Calculated properties

With DFT (r2SCAN), we obtain for Cr2CoGe (F-43m, #216) (remark: doubtful) a density of states within about 0.4 eV of the Fermi level of 0.489 states/eV per atom, a spin polarisation near the Fermi level of 86.58 % and a largest spin moment on one atom of 2.820 μB.
With PET-OMAD-S (machine-learned potential), we obtain for a (100)-oriented surface of Y2Sc2AlN5 (C2/m, #12) (thickness t = 4.7 Å) a surface energy of 2.86 J/m².
With DFT (PBEsol), we obtain for N(O) (site 1 of 3) in lead metastannate (PbSnO3) (C2/c, #15) (sublattice concentration 1/24) a net spin moment of the cell of 1 μB and a largest spin moment on one atom of 0.449 μB.
Calculations on Sc(i)× in Sc2BiSbTe6 (Cm, #8) (simulation box of 30 atoms) with r2SCAN+D3(BJ) (remark: doubtful: the moment doesn't fit the electron count, so bands are partly filled on this k-mesh) yield a net spin moment of the cell of 2.554 μB and a largest spin moment on one atom of 0.313 μB.
With DFT (r2SCAN), we obtain for Te substituting for In in wurtzite InSb (P63mc) (5.56% Te) (remark: doubtful: the moment doesn't fit the electron count, so bands are partly filled on this k-mesh) a net spin moment of the cell of 0.750 μB and a largest spin moment on one atom of 0.207 μB.
Calculations on Ag(Rh) in Ca2RhPdSn4 (Amm2, #38) (sublattice concentration 1/4) with DFT (r2SCAN) yield a density of states within about 0.4 eV of the Fermi level of 0.352 states/eV per atom.
With hybrid DFT (HSE06), we obtain for Ta2W3Mo4 (P-3m1, #164) a density of states within about 0.4 eV of the Fermi level of 0.313 states/eV per atom.
Calculations on Ni substituting for Ga (4-fold site) in beta-Ga2O3 (C2/m) (1 in 12) with PBEsol+DMFT yield a largest lasting moment of a d shell in the paramagnet of 2.687 μB and a largest instantaneous moment of a d shell of 2.735 μB.
Calculations on K2Sb2STeSe2 (P1, #1) with DFT (r2SCAN) yield a hole mass (harmonic mean over directions) of 0.951 m_e and an energy of mixing from K2Sb2SSe3 and K2Sb2STe3 in the P1 structure of 1.699 meV/atom.
Calculations on Cl substituting for Se (next to 6 Sn) in SrSn2Se3 (P-3m1) (1 in 12) with hybrid DFT (HSE06) yield a theoretical gap between filled and empty levels of 0.000 eV.
With PBEsol+D3, we obtain for In2Al9GeAs2Sb10 (P3m1, #156) (middle one of the dopant pairs) (remark: doubtful: the moment doesn't fit the electron count, so bands are partly filled on this k-mesh) a net spin moment of the cell of 1.306 μB and a largest spin moment on one atom of 0.119 μB.
With DFT (PBEsol), we obtain for Ga(In) in Au5In (P4/mmm, #123) (sublattice concentration 1/4) a substitution energy of 0.07 eV.
Calculations on a 2D sheet of titanium monofluoride (TiF) (R-3m, #166) (1 monolayer) with DFT (r2SCAN) yield a work function of 4.10 eV.
Calculations on V(N)× (next to 1 In, 4 Sc and 1 Y) in YSc2InN4 (C2/m, #12) (simulation box of 32 atoms) with DFT (r2SCAN) yield a mean outward shift of the defect site's first shell of neighbours of 0.080 Å and a largest shift of a host atom of 0.267 Å.
Calculations on In(Si) in Sc3SiC (Pm-3m, #221) (12.5% In doping) with DFT (PBEsol) yield a density of states within about 0.4 eV of the Fermi level of 0.395 states/eV per atom.
With DFT (r2SCAN), we obtain for a (100)-oriented surface of DyAgTe2 (P-421m, #113) (thickness t = 3.5 Å) a largest spin moment on one atom of 4.653 μB.
With r2SCAN+SOC, we obtain for MoPt6Pd (P4/mmm) a density of states within about 0.4 eV of the Fermi level of 0.955 states/eV per atom.
With DFT (r2SCAN), we obtain for Co2PdNi2 (R-3m, #166) a formation energy of 0.06 eV per atom.
With DFT (r2SCAN), we obtain for Cd(Ag) in BaPdAg (P-6m2, #187) (sublattice concentration 1/12) a substitution energy of -0.37 eV.
Calculations on a thin (100)-oriented layer of Fe10Si (approximately 10 Å thick) with optB88-vdW yield a work function of 3.84 eV.
Calculations on MnCr2GeS6 (R3, #146) with DFT (PBEsol) yield a density of states within about 0.4 eV of the Fermi level of 0.460 states/eV per atom, a spin polarisation near the Fermi level of -58.98 % and a largest spin moment on one atom of 2.457 μB.
Calculations on Sc substituting for Zr (3-fold site) in Zr3C2Sn (P63/mmc) (1 in 18) with MS-PBEl yield a density of states within about 0.4 eV of the Fermi level of 0.247 states/eV per atom.
Calculations on the (100) surface of Ti3Al (Pmmn) (9.2 Å film) with r2SCAN+rVV10 yield a density of states within about 0.2 eV of the Fermi level of 1.157 states/eV per atom.
Calculations on As substituting for S (next to 1 Sb) in Rb2Ba3Cu2Sb2S10 (P-1) (1 in 20) with DFT (LDA) (remark: doubtful) yield a net spin moment of the cell of 0.333 μB and a largest spin moment on one atom of 0.161 μB.
Calculations on Cr substituting for Al in V2AlC MAX phase (P63/mmc) (12.5% Cr) with DFT (PBEsol) yield a density of states within about 0.4 eV of the Fermi level of 0.589 states/eV per atom and a spin polarisation near the Fermi level of 0.50 %.
Calculations on Ir4P5N3 (P1, #1) with TPSS (remark: doubtful: it includes the strain energy of another functional's geometry) yield a formation energy of -0.14 eV per atom.
With DFT (PBEsol), we obtain for a neutral Ga-on-Cu antisite (next to 3 Ca, 3 Cu and 4 Ga) in Ca3Cu8Ga3 (P-1) (28-atom cell, from the pure elements) a formation energy of -0.22 eV.
Calculations on BaSr3La4N4Se4 (P1, #1) with DFT (r2SCAN) yield a formation energy of -1.85 eV per atom.
With PET-MAD-S 1.6 (machine-learned potential), we obtain for Nb2Pt2Ag5Pd3 (Cm) a transverse speed of sound in a polycrystal of 1.854 km/s and an elastic Debye temperature of 244.8 K.
With HSE06+D3(BJ), we obtain for a sheet of OsOCl2 (Immm) (2 layers) (remark: doubtful) a work function of 5.34 eV.
Calculations on V(Sb)× (11-fold site) in Cs2Sb (Pnma, #62) (simulation box of 48 atoms) with DFT (r2SCAN) yield a mean outward shift of the defect site's first shell of neighbours of -0.016 Å and a largest shift of a host atom of 0.671 Å.
Calculations on the (010) surface of Hf2Se3 (P21/m) (3.7 Å film) with PET-MAD-S 1.6 (machine-learned potential) yield a surface energy of 0.70 J/m².